DFT results

r2SCAN run on Co3Pt5 (Cmmm, #65), Zn interstitial defect finished: change in total magnetization of the cell upon insertion of one Zn atom = -0.24 Bohr magnetons
r2SCAN run on Nb3B2 (P4/mbm, #127), Zn interstitial defect finished: change in total magnetization of the cell upon insertion of one Zn atom = 0.00 Bohr magnetons
r2SCAN run on ZrMoN (P4/nmm), interstitial Zn finished: change in total magnetization of the cell upon insertion of one Zn atom = 0.00 Bohr magnetons
PBEsol run on Pd5Si (C2/m, #12), Zn interstitial defect finished: change in total magnetization of the cell upon insertion of one Zn atom = 0.00 Bohr magnetons
r2SCAN run on Fe5B2 (Cmmm, #65), Zn interstitial defect finished: change in total magnetization of the cell upon insertion of one Zn atom = -0.30 Bohr magnetons
r2SCAN run on Hg2SnSiP4 (I-4), interstitial Zn finished: change in total magnetization of the cell upon insertion of one Zn atom = 0.00 Bohr magnetons